Simulation summary

Ca<sub>3</sub>Co<sub>3</sub>Fe<sub>2</sub>O<sub>12</sub> (Ia-3d)
functional: r2SCAN+U
net spin moment: 0.95 μ_B/atom

Fe<sub>2</sub>Ni<sub>3</sub>Si<sub>3</sub> (Cmcm)
functional: r2SCAN
net spin moment: 0.00 μ_B/atom